Calculated properties

Ga7P4Sb3 (R3m), +1.5% biaxial strain in the (11-20) plane by r2SCAN -> lattice strain Δd/d<sub>0</sub> of the (11-20) planes -0.808 %